Crystal  System  Method  Remark  Adsorption energy before reaction (negative if bound) [eV]  Reaction energy (from the separated reactants to the separated products) [eV]  Reaction energy (from the separated reactants to the separated products, at the best site found) [eV]  Reaction energy (from the separated reactants to the adsorbed products, before desorption) [eV]  Desorption energy of the gaseous product [eV]
α-cristobalite SiO2(101) with 4.9 NH2 per nm²  reaction N-H* + BCl3 → N-BCl2* + HCl (first ligand exchange), 1.63 nm² cell  rev-vdW-DF2//r2SCAN+rVV10  not checked against measurements; the surface is metastable, as it has a lower form  -1.54  -0.54  -0.64  -1.08  0.54